{"compound": "NaAcOBr2", "space_group": "P4/nmm", "method": "r²SCAN+rVV10 shifted to the HSE06 gap", "refractive index at 589 nm (E ⊥ c)": 1.90, "nc(589 nm)": 1.87}
{"compound": "InAlSb2", "space_group": "P-4m2", "method": "r²SCAN+rVV10 shifted to the HSE06 gap", "refractive index at 589 nm (E ⊥ c)": 4.39, "nc(589 nm)": 4.34}
{"compound": "Y3Ti3O8Se2", "space_group": "P2_1/m", "method": "r²SCAN+U shifted to the HSE06 gap", "n(589 nm) at 20° from c": 2.39, "index of refraction along b at a wavelength of 589 nm": 2.49, "refractive index at 589 nm in a direction 40° from the a axis": 2.72}
{"compound": "TiP2O7 (titanium pyrophosphate)", "space_group": "P2_1/c", "method": "r²SCAN shifted to the HSE06 gap", "refractive index at 589 nm in a direction 11° from the a axis": 1.77, "index of refraction along b at a wavelength of 589 nm": 1.82, "n(589 nm) at 30° from c": 1.84}
{"compound": "CsRb2PbBr5", "space_group": "Immm", "method": "r²SCAN+rVV10 shifted to the HSE06 gap", "refractive index n along [100] at λ = 589 nm": 1.96, "index of refraction along b at a wavelength of 589 nm": 1.82, "nc(589 nm)": 1.84}
{"compound": "RbCdAs", "space_group": "P63/mmc", "method": "r²SCAN+rVV10 shifted to the HSE06 gap", "refractive index at 589 nm (E ⊥ c)": 3.02, "nc(589 nm)": 2.48}
{"compound": "MnVSbO6", "space_group": "Pbcn", "method": "r²SCAN+U shifted to the HSE06 gap", "refractive index n along [100] at λ = 589 nm": 2.68, "index of refraction along b at a wavelength of 589 nm": 2.32, "nc(589 nm)": 2.52}
{"compound": "LaVSe4", "space_group": "P-1", "method": "r²SCAN+rVV10 shifted to the HSE06 gap", "refractive index at 589 nm nearly normal to the ab plane": 3.11, "refractive index at 589 nm in a direction 14° from the a axis": 3.46, "index of refraction at 10° to the b-axis for a wavelength of 589 nm": 3.77}
{"compound": "TlReO2F4", "space_group": "P-42_1m", "method": "r²SCAN+rVV10 shifted to the HSE06 gap", "refractive index at 589 nm (E ⊥ c)": 1.88, "nc(589 nm)": 1.84}
{"compound": "Ba2InMoO6", "space_group": "I4/mmm", "method": "r²SCAN+U shifted to the HSE06 gap", "refractive index at 589 nm (E ⊥ c)": 2.22, "nc(589 nm)": 2.31}
{"compound": "FeCr2TiO6", "space_group": "P1", "method": "r²SCAN+U shifted to the HSE06 gap", "n(589 nm) at 25° from c": 2.46, "index of refraction at 36° to the b-axis for a wavelength of 589 nm": 2.52, "refractive index at 589 nm in a direction 35° from the a axis": 2.66}
{"compound": "MgAlIO6", "space_group": "P-31c", "method": "r²SCAN shifted to the HSE06 gap", "refractive index at 589 nm (E ⊥ c)": 1.86, "nc(589 nm)": 1.78}
{"compound": "LaFeWO6", "space_group": "Pc", "method": "r²SCAN+U shifted to the HSE06 gap", "n(589 nm) at 43° from c": 2.38, "index of refraction at 42° to the b-axis for a wavelength of 589 nm": 2.38, "refractive index at 589 nm in a direction 25° from the a axis": 2.39}
{"compound": "Na3Fe2SnO6", "space_group": "C2", "method": "r²SCAN+U shifted to the HSE06 gap", "index of refraction along b at a wavelength of 589 nm": 1.44, "n(589 nm, E ⊥ ab)": 1.88, "refractive index n along [100] at λ = 589 nm": 2.01}
{"compound": "KPd2F5", "space_group": "Pnma", "method": "r²SCAN shifted to the HSE06 gap", "refractive index n along [100] at λ = 589 nm": 1.75, "index of refraction along b at a wavelength of 589 nm": 1.82, "nc(589 nm)": 1.87}
{"compound": "C6H5CuN4O2S", "space_group": "P21/c", "method": "r²SCAN+rVV10 shifted to the HSE06 gap", "n(589 nm) at 39° from c": 1.83, "index of refraction along b at a wavelength of 589 nm": 2.03, "refractive index at 589 nm in a direction 21° from the a axis": 2.58}